Simulation summary

Calculations on a C atom (in CH2; bonded to 2 H, and to O and Si of the surface) of reacted CH2 (turned into CH3O (with OH from the slab, on Si)) on (0001)-oriented crystalline SiO2 (α-quartz) with 9.7 geminal surface hydroxyls per nm² (adsorbed at a surface density of 0.70 × 10¹⁴ per cm²) with PBEsol ΔSCF on r2SCAN+rVV10 geometries (remark: not checked against measurements; other products may be lower) yield a ΔEB(C 1s) relative to C bound to 4 H in CH4(g) of 0.84 eV.